1. O(2×1)/Mo(110) with threefold-hollow adsorption at θ_O = 0.5, surface Mo atom (bonded to 2 O and 10 Mo, and to Br of the adsorbate; 1.1 Å below the adsorbate-free surface's top heavy atom) beside reacted HBr (split into Br (on Mo) and H (on Mo)), coverage 0.89 per nm²: r2SCAN+rVV10 (remark: other products may be lower) shortest bond length Mo-O 2.06 Å, longest bond length Mo-O 2.08 Å, shortest bond length Mo-Mo 2.67 Å, longest bond length Mo-Mo 3.17 Å, bond length Mo-Br (to the adsorbate) 2.73 Å